Calculated properties

MPB, on r2SCAN+rVV10 with the gap of HSE06 gives Al4Se3S (P6_3mc) a smallest distance between the centers of two waveguides for 1550 nm light of 1609 nm.